MS0 run on orthorhombic MgSc2In in Cmcm, #63 finished: heat of formation = -0.37 eV atom⁻¹
LAK run on tetragonal Ti3Cu2 in I4/mmm, #139 finished: density of electronic states g(E) within roughly 0.2 eV on either side of the Fermi level = 1.013 states/eV per atom
PET-MAD-S 1.6 (machine-learned potential) run on monoclinic La3Y3Bi3Te2Se in Cm, #8 finished: bulk modulus B_0 = 52 GPa
DFT-r2SCAN run on orthorhombic Sc2Ni2Pb in Immm, #71 finished: density of electronic states g(E) within roughly 0.2 eV on either side of the Fermi level = 0.545 states/eV per atom
LAK run on orthorhombic Mo3B4 in Immm, #71 finished: density of electronic states g(E) within roughly 0.2 eV on either side of the Fermi level = 0.406 states/eV per atom
HSE12 run on orthorhombic Ti2Cr in Cmcm, #63 finished: calculated energy band gap = 0.00 eV
PET-OMAD-S (machine-learned potential) run on orthorhombic TiMo in Cmmm, #65 finished: G_VRH = 41.54 GPa, Young's modulus (Voigt–Reuss–Hill average) = 115.2 GPa, Voigt-Reuss-Hill Poisson ratio ν_VRH = 0.387, longitudinal wave speed c_L in a polycrystal = 5.380 km s⁻¹, transverse elastic wave velocity in the polycrystal = 2.312 km s⁻¹, Debye temperature from elastic constants = 312.9 K
PBEsol+D3 run on LaHS2 in P21/m, -3% uniaxial strain along [100] finished: energy relative to the unstrained structure = 4.468 meV/atom, uniaxial stress (+ tensile, − compressive) = -2.172 GPa
SevenNet-l3i5 (machine-learned potential) run on InGa4N5 in I-4m2 finished: G_VRH = 79.03 GPa, Young's modulus (Voigt–Reuss–Hill average) = 204.1 GPa, second-order elastic constant C11 = 298.0 GPa, second-order elastic constant C12 = 57.89 GPa, second-order elastic constant C13 = 132.9 GPa, second-order elastic constant C33 = 224.1 GPa
DFT-r2SCAN run on trigonal In3Al3P2Sb4 in P3m1, #156 finished: density = 4.638 g/cc, ⟨d_NN⟩ = 2.591 Å, length of lattice vector a = 4.335 Å, cell parameter along the c axis = 21.43 Å, In-site bond length averaged over the 4 nearest neighbours = 2.687 Å
DFT-PBEsol run on cubic LaNi4Ag in F-43m, #216 (remark: doubtful) finished: heat of formation = -0.19 eV atom⁻¹
PBEsol+U run on cubic Zr3SnO in Pm-3m, #221 (remark: without LO-TO splitting) finished: highest optical phonon frequency at Γ = 472 cm-1